Task: estimate the PBEsol result for the (110) surface of CoPd4Al5 (space group P4/mmm) (8.5 Å film).
Answer: density of states within about 0.2 eV of the Fermi level 0.388 states/eV per atom, spin polarisation near the Fermi level -7.81 % and largest spin moment on one atom 0.505 μB

Q: What does PBEsol give for a neutral Sr monovacancy (8-fold site) in Sr3IrO6 (strontium iridium oxide) (space group P21/c) (vs. pure elements, 40 atoms/cell) (remark: not the ground state; doubtful)?
A: The defect formation energy is 6.3 eV.

Task: estimate the PBEsol result for Co2GeIr2O12Pb (space group P31m) (remark: doubtful).
Answer: energy of formation -1.0 eV/atom

Q: What does r2SCAN give for Cu substituting for Ni (site 2 of 3) in MgHf2Ni9 (space group C2/m) (1 in 27)?
A: The density of states within about 0.4 eV of the Fermi level is 0.866 states/eV per atom, the spin polarisation near the Fermi level is -20.28 % and the largest spin moment on one atom is 0.304 μB.

Task: estimate the HSE06 result for Cu at the Rh position in YbRh2Si2 (ytterbium rhodium silicide) (space group I4/mmm) (1-in-10 replacement).
Answer: substitution energy 2.6 eV

Q: What does LDA give for Pb4STe3 (space group C2/m)?
A: The energy of formation is -0.4 eV/atom.

Task: estimate the HISS result for a (001)-oriented intermetallic FeZn2 surface (space group Cmcm) (6.3 Å thick film).
Answer: density of states within about 0.2 eV of the Fermi level 0.289 states/eV per atom and largest spin moment on one atom 3.369 μB

Q: What does PBEsol give for P at the O position (5-fold site) in Cd2SnO4 (cadmium stannate) (space group Pbam) (1-in-16 replacement)?
A: The substitution energy is 4.7 eV.